Computed values

Task: estimate the r2SCAN meta-GGA result for Fe₅Al₆ in Immm (biaxially strained by +0.5% in the (010) plane).
Answer: N(E) within ~0.4 eV of E_F 0.669 states/eV per atom, spin polarization P close to the Fermi level -40.04 % and largest on-site spin moment 2.180 Bohr magnetons

Task: estimate the HSE06 hybrid DFT result for SbB₇P₆As₂ in P3m1.
Answer: N(E) within ~0.4 eV of E_F 0.049 states/eV per atom

Task: estimate the vdW-DF2 result for Mo₃Hf₂Ta₃C₈ in P2/m.
Answer: N(E) within ~0.4 eV of E_F 0.337 states/eV per atom

Task: estimate the r2SCAN meta-GGA result for Y3Cu4Ge4 in Immm (-1.5% uniaxial strain along [001]) (remark: doubtful: the average over energy may be far from the value at the Fermi level itself, and can even change the other way).
Answer: N(E) within ~0.4 eV of E_F 0.226 states/eV per atom

Q: What does r2SCAN meta-GGA give for MnFeCo20Cu2 in Amm2?
A: The N(E) within ~0.4 eV of E_F is 0.711 states/eV per atom, the spin polarization P close to the Fermi level is -62.40 % and the largest on-site spin moment is 3.393 Bohr magnetons.

Q: What does DFT (PBEsol) give for In5AlN3Sb3 in P3m1?
A: The N(E) within ~0.4 eV of E_F is 0.348 states/eV per atom.

Task: estimate the SCAN result for Fe₃Co₂PtNi₆ in Pm.
Answer: N(E) within ~0.4 eV of E_F 0.764 states/eV per atom, spin polarization P close to the Fermi level -59.86 % and largest on-site spin moment 3.046 Bohr magnetons

Q: What does DFT (PBEsol) give for Cr₂PtCu in P4/mmm?
A: The N(E) within ~0.4 eV of E_F is 0.997 states/eV per atom and the largest on-site spin moment is 2.025 Bohr magnetons.

Q: What does rVV10 give for Hf₂SnV₂S₁₀ in P-3m1 (fixed Hf₂SnV₂Se₁₀ cell)?
A: The N(E) within ~0.4 eV of E_F is 0.440 states/eV per atom, the spin polarization P close to the Fermi level is 84.02 % and the largest on-site spin moment is 1.300 Bohr magnetons.

Task: estimate the AM05 result for LaCoNb₂O₇Br in P4/mmm.
Answer: N(E) within ~0.4 eV of E_F 0.389 states/eV per atom, spin polarization P close to the Fermi level -75.75 % and largest on-site spin moment 2.507 Bohr magnetons

Q: What does TM give for HfZr₂TiTe₈ in P2/m (8 GPa)?
A: The N(E) within ~0.4 eV of E_F is 0.360 states/eV per atom.

Q: What does r2SCAN+D3(BJ) give for W₃ZrS₇Te in P3m1 (4 GPa) (remark: doubtful: the average over energy may be far from the value at the Fermi level itself, and can even change the other way)?
A: The N(E) within ~0.4 eV of E_F is 0.150 states/eV per atom.